Calculations on HgB2C8N8 (P-3m1) (biaxially strained by -1.5% in the (0001) plane) with r2SCAN+D3(BJ) yield an E_strain of 0.938 meV per atom and an average of the two in-plane principal stresses (tension taken as positive) of -0.604 GPa.
Calculations on Cs3Bi2Br9 perovskite (biaxially strained by -3% in the (0001) plane) with DFT (PBEsol) yield an E_strain of 5.172 meV per atom and an average of the two in-plane principal stresses (tension taken as positive) of -0.794 GPa.